Computed values

an extra Al atom in amorphous Al2O3, charge +1, mean over cells' lowest sites by r2SCAN (remark: this method missed its lab check; a learned potential made the glass) -> distance from Al to its nearest neighbor 1.79 Å
an extra Al atom in hydrogenated amorphous silicon carbonitride (SiCN:H) with 21% H, charge +3, mean over cells' lowest sites by r2SCAN (remark: this method missed its lab check; the glass is a bond-switching model; the guest binds to a flaw of the glass in some cells) -> distance from Al to its nearest neighbor 1.81 Å
an extra Al atom in amorphous SrTiO3, charge +3, mean over cells' lowest sites by r2SCAN (remark: this method missed its lab check; a learned potential made the glass) -> distance from Al to its nearest neighbor 1.78 Å
Al_i in amorphous La2Si2O7, net charge +2, mean of per-cell minimum-energy sites by r2SCAN (remark: this method missed its lab check; a learned potential made the glass; charge or spin leaves the guest in some cells) -> distance from Al to its nearest neighbor 1.76 Å
Al_i in amorphous Al2SiO5, net charge +3, mean of per-cell minimum-energy sites by r2SCAN (remark: this method missed its lab check; a learned potential made the glass) -> distance from Al to its nearest neighbor 1.77 Å
molybdenum (space group Im-3m), substitutional Al on the Mo site at the 1/2⟨111⟩ edge dislocation, slip vector 1/2⟨111⟩ on (110), line sense along ⟨112⟩, one defect per 7.7 Å of dislocation length by PBEsol -> bulk value of the shortest Al bond length 2.74 Å, Löwdin charge of Al in the bulk -0.61 e
Si (space group Fd-3m), interstitial Al at the Lomer edge dislocation, Burgers vector 1/2⟨110⟩, line along ⟨110⟩, glide plane (001), core structure: 5/7 ring, one defect per 15.4 Å of line by r2SCAN (remark: the crystal between the cell's cores is strongly sheared) -> dNN(Al), bulk, q = +1 2.48 Å, Löwdin charge of Al in the bulk, charge state +1 0.24 e
Al_i in amorphous MgAl2O4, net charge +1, mean of per-cell minimum-energy sites by r2SCAN (remark: this method missed its lab check; a learned potential made the glass) -> distance from Al to its nearest neighbor 1.85 Å